Simulation summary

An O atom (bonded to 2 Ga and 1 Zn; 2.77 Å from the defect) at interstitial H (charge -1; as a hydroxyl; nearest metals Zn at 2.3 Å, Ga at 2.4 Å, Zn at 2.9 Å, Ga at 2.9 Å and Ga at 3.1 Å) in gallium zinc oxide (amorphous, 2 Ga per 1 Zn) was studied in r²SCAN (remark: not checked against measurements; a learned potential made the glass; metals trap two of the electrons; includes a lasting rearrangement of the glass; without the cell's charged background, about 0.2 eV higher per unit of positive charge; with the core hole its sign may differ), where its initial-state chemical shift of the O 1s binding energy from its mean in the defect-free film equals -0.24 eV and its initial-state oxygen 1s core-electron binding energy minus that of the same atom without the defect equals -0.28 eV. Within r²SCAN, an O atom (bonded to 2 In and 1 Ga; to 2 In and 2 Ga without the defect; 3.10 Å from the defect) at an O vacancy holding one H (charge -1; as H on metal; the missing O was bonded to 2 In, 1 Ga and 1 Zn; nearest metals Ga at 1.6 Å, In at 2.1 Å, In at 2.2 Å, Zn at 2.9 Å and Zn at 3.0 Å) in amorphous In-Ga-Zn oxide (In:Ga:Zn = 3:2:1) (remark: not checked against measurements; a learned potential made the glass; it may ionize in a larger cell; metals trap two of the electrons, and in HSE06 such forms are almost never as stable as charge +1; without the cell's charged background, about 0.2 eV higher per unit of positive charge; with the core hole its sign may differ) is found to have an initial-state chemical shift of the O 1s binding energy from its mean in the defect-free film of -0.30 eV and an initial-state oxygen 1s core-electron binding energy minus that of the same atom without the defect of -0.44 eV. Within r²SCAN, an O atom (bonded to 2 In and 1 Zn; to 2 In, 1 Ga and 1 Zn without the defect; 2.49 Å from the defect) at an O vacancy (charge +2; the missing O was bonded to 1 In and 3 Zn; nearest metals Zn at 2.0 Å, Zn at 2.5 Å, In at 2.5 Å, Zn at 2.9 Å and Zn at 3.2 Å) in low-density non-crystalline InGaZnO<sub>4</sub> (mass density 4.75 g/cm³) (remark: not checked against measurements; a learned potential made the glass; without the cell's charged background, about 0.2 eV higher per unit of positive charge; with the core hole its sign may differ) is found to have an initial-state chemical shift of the O 1s binding energy from its mean in the defect-free film of 0.06 eV and an initial-state oxygen 1s core-electron binding energy minus that of the same atom without the defect of -0.12 eV. An O atom (bonded to 1 In and 2 Ga; 2.88 Å from the defect) at an O vacancy (charge 0; the missing O was bonded to 2 Ga and 1 Zn; nearest metals Ga at 1.6 Å, Ga at 1.7 Å, Zn at 2.7 Å, Ga at 3.4 Å and Zn at 3.5 Å) in non-crystalline In–Ga–Zn oxide with [In]:[Ga]:[Zn] = 2:3:1 was studied in r²SCAN (remark: not checked against measurements; a learned potential made the glass; with the core hole its sign may differ), where its initial-state chemical shift of the O 1s binding energy from its mean in the defect-free film equals 0.29 eV and its initial-state oxygen 1s core-electron binding energy minus that of the same atom without the defect equals -0.23 eV. An O atom (bonded to 3 In and 1 Zn; to 3 In without the defect; 2.89 Å from the defect) at interstitial H (charge -1; as a hydroxyl; nearest metals In at 2.7 Å, In at 2.7 Å, In at 2.9 Å, In at 3.3 Å and In at 3.3 Å) in indium zinc oxide (amorphous, 5 In per 1 Zn) was studied in r²SCAN (remark: not checked against measurements; a learned potential made the glass; metals trap two of the electrons, and in HSE06 such forms are almost never as stable as charge +1; includes a lasting rearrangement of the glass; without the cell's charged background, about 0.2 eV higher per unit of positive charge; with the core hole its sign may differ), where its initial-state chemical shift of the O 1s binding energy from its mean in the defect-free film equals 0.06 eV and its initial-state oxygen 1s core-electron binding energy minus that of the same atom without the defect equals 0.51 eV.